## Si3GeSn2 (space group Imm2)
MACE-MPA-0 (machine-learned potential) results
remark: without LO-TO splitting
highest optical phonon frequency at Γ: 367 cm^-1

## ordered TiGe$_{0.5}$Si$_{1.5}$ (space group P2/c), (001) facet, 8.6 Å film
PBE results
density of electronic states g(E) within roughly 0.2 eV on either side of the Fermi level: 0.701 states/eV per atom

## germanium dioxide (GeO$_{2}$) (space group C222$_{1}$), (110) facet, 4.4 Å film
PBE+D3(BJ) results
calculated E$_{g}$^dir: 3.556 eV
measured: bulk GeO2 (rutile, P42/mnm): band gap = 4.68 eV

## NiLaBN (space group P4/nmm)
PBE results
formation enthalpy: -0.94 eV atom⁻¹

## gamma-CuTi (space group P4/nmm), (001) facet, 17.5 Å film
LDA results
electron work function: 4.35 eV

## Na2PdC2 (space group P-3m1), neutral Pd-on-Na antisite, under -2% of biaxial strain in the (0001) plane (on the ordered crystal's own axes), 30-atom cell, from the pure elements
MACE-MPA-0 (machine-learned potential) results
defect formation enthalpy ΔH$_{f}$: 1.60 eV

## Ru4AsP (space group P4mm), Ge substituting for As, 1 in 4
PBEsol results
density of electronic states g(E) within roughly 0.4 eV on either side of the Fermi level: 1.010 states/eV per atom

## ordered Ge$_{0.875}$Si$_{0.125}$ (space group R3), Sb atom occupying a Ge lattice site (site 2 of 3), 3.57% Sb
LDA results
density of electronic states g(E) within roughly 0.4 eV on either side of the Fermi level: 0.249 states/eV per atom